{"compound": "wurtzite-stannite Cu2CdGeS4", "space_group": "No. 31", "system": "at the r2SCAN geometry", "expt.": "band gap 2.05 eV (orthorhombic)", "method": "LAK", "calculated Eg (direct) [eV]": 1.06}
{"compound": "PbVO2(SeO3)F", "space_group": "No. 61", "method": "RPBE", "remark": "it relaxed far from the starting structure", "calculated Eg (direct) [eV]": 2.94}